First-principles data

Formula; Space group; Case; Method; γ_surf [J/m^2]
orthorhombic AuScY₂; Imm2, no. 44; (100) slab, t_film = 5.4 Å; PBEsol; 1.30